KGaSi [P-6m2] | PET-MAD-S 1.6 (machine-learned potential) | enthalpy of formation: -0.2 eV atom⁻¹
HgZn3STe3 [P3m1], +1.6% biaxial strain in the (10-10) plane | r2SCAN | cell length c: 14.34 Å | crystal density: 5.943 g/cm3 | average nearest-neighbor distance: 2.569 Å | d_min(S–first shell): 2.347 Å | distance from S to its farthest first-shell neighbor: 2.574 Å | strain perpendicular to the (10-10) plane: -1.449 %
Hf2ZrVN4 [P3m1], constrained to the Hf2ZrTaN4 lattice | mBEEF | theoretical band gap: 0.0 eV
NiGaSn [F-43m] | LDA | theoretical band gap: 0.0 eV
tungsten trioxide [P-421m], biaxial ε∥ = -1.5%, (100) plane | PBEsol | theoretical band gap: 1.4 eV; vs experiment: unstrained WO3 (P21/c): band gap 2.7 eV
Cs2KMoBrF5 [I4mm], biaxial ε∥ = +1.5%, (001) plane | r2SCAN+D3(BJ)-ATM | cell volume per atom: 24 Å³ per atom
NaLiO2 [P63/mmc] | PBEsol | cell volume per atom: 10 Å³ per atom
Hf4PdGa [I422] | PET-MAD-S 1.6 (machine-learned potential) | G_VRH: 43.76 GPa | E_Hill: 117.1 GPa | c11: 183.6 GPa | c12: 106.9 GPa | c13: 73.67 GPa | c33: 210.4 GPa
Ta5Ru3 [Cmmm] | PBEsol | cell volume per atom: 16 Å³ per atom
GaAlPBi [Pmm2] | r2SCAN | bulk modulus B: 61 GPa
BeMgZn2Te4 [P-42m] | HSE06 | bulk modulus B: 49 GPa
Zn2PBr [I-42d] | r2SCAN+D3(BJ)-ATM (remark: doubtful) | orientationally averaged effective hole mass (harmonic average): 0.723 m_0